1. (021) Hf₂ZrO surface (space group #9): r2SCAN (remark: on the Hf2ZrO side of (021), with the saddle 3.45 eV below the gas) kinetic barrier to dissociative adsorption of N₂ gas with the r2SCAN meta-GGA 0.00 eV
2. Sr₃Ta₄O₁₂ (space group #204): r2SCAN+rVV10 Wulff shape elongation 1, flatness of the Wulff polyhedron 1, mean specific surface energy of the Wulff polyhedron 1.489 J/m^2, formation energy of a 5 nm nanoparticle -3.117 eV/atom, sphericity Ψ of the equilibrium particle shape 0.95
3. Cu₂ZnSnTe₂Se₂ (space group #1): r2SCAN volume per atom 26 Å³ per atom
4. Ta₅Ni₄P₄ (space group #87): r2SCAN net magnetization 0.0 Bohr magnetons per atom